Computed values

crystal	space group	system	functional	remark	result
CuIn5Se8	P-42m	-2% biaxial strain in the (001) plane	PBEsol	-	out-of-plane strain ε<sub>⊥</sub> for the (001) orientation 2.101 %
GeSi<sub>5</sub>C<sub>2</sub>	Pmm2, orthorhombic	biaxial ε<sub>∥</sub> = -0.5%, (001) plane	LDA	-	DOS within ~0.2 eV of E<sub>F</sub> 0.103 states/eV per atom
Mg2SnO4	Pbam	-	RPBE	-	V/N 12.1 Å^3/atom
Mg<sub>3</sub>Al<sub>2</sub>N<sub>4</sub>	C2/c, monoclinic	under uniaxial strain of +1.5% in the [001] direction	PBE	-	V/N 11.2 Å^3/atom
SrCaFeBiO<sub>6</sub>	F-43m, cubic	-	vdW-DF-cx	doubtful: it includes the strain energy of another functional's geometry	heat of formation -2.07 eV per atom
SrMn<sub>2</sub>As<sub>2</sub>	P-3m1, trigonal	-	PBEsol	-	V/N 21.1 Å^3/atom
Ga4ScAlN6	Cm	-1.2% uniaxial strain along [001]	r2SCAN	-	a-axis lattice constant 11.82 angstrom; lattice parameter b 3.230 angstrom; c-axis lattice parameter 7.540 angstrom; ρ<sub>calc</sub> 5.174 g/cm³; average distance from each atom to its closest neighbor 1.934 angstrom; min. Al–1NN distance 1.872 angstrom
ZrTi<sub>3</sub>Si<sub>4</sub>	Pm, monoclinic	-	PBE	doubtful: it includes the strain energy of another functional's geometry	heat of formation -0.79 eV per atom